First-principles data

## low-density SiO2 glass, one HF molecule, at one cell's bottleneck, in a ring of 13 Si and 13 O atoms, centred 2.92 Å from the nearest atom of the undisturbed glass, closest contact H to O 2.60 Å, at the transition state
r2SCAN+rVV10 results
remark: the glass is a bond-switching model; a lower path may be missing
maximum guest harmonic frequency in the frozen-host approximation: 4050 1/cm
guest harm. vib. freq. (2nd highest, glass fixed): 230 1/cm
3rd highest guest harmonic frequency in the frozen-host approximation: 100 1/cm
4th highest harmonic frequency from the guest-only partial Hessian: 70 1/cm
5th highest harmonic frequency from the guest-only partial Hessian: 50 1/cm